First-principles data

[PBEsol] V4Fe5Ga (space group P4/mmm), (110) surface, 6.0 Å film: average nearest-neighbor distance ⟨dNN⟩ = 2.353 Å, separation of the film's two opposite outermost atomic planes = 4.684 Å, separation of the closest pair of atoms = 2.276 Å
[SG4] MoRu4Al3 (space group I4/mmm), Ir substituting for Ru, 1 in 16 (remark: doubtful): electronic DOS in a window of about ±0.4 eV centered on the Fermi energy = 0.415 states/eV per atom
[vdW-DF-cx] Ga2 In1 P2 Sb1 (space group Cm), neutral Sb_In, 36-atom cell, from the pure elements (remark: doubtful: it includes the strain energy of another functional's geometry): E_f = 1.86 eV
[r²SCAN] As1 Hf1 (space group Cmcm): a-axis lattice constant = 3.607 Å, unit cell dimension b = 9.771 Å, unit-cell edge length c = 13.18 Å, crystallographic density Dx = 10.87 g/cm3, average nearest-neighbor distance ⟨dNN⟩ = 2.677 Å, separation of the closest pair of atoms = 2.611 Å
[mBJ] HgZnSSe (space group Cm): calculated E_gap = 1.36 eV
[r²SCAN] Al1 Cu4 Zn4 (space group I4/mmm): ΔEf = -0.08 eV atom⁻¹
[HSE06] Ge2 Ni2 Sr1 (1 0 1) (space group I4/mmm), 7.6 Å film: work function = 4.17 eV
[PBEsol] La4RuZn2 (space group C2/m), Ni substituting for Ru, 1 in 4: substitution energy E_sub = 0.28 eV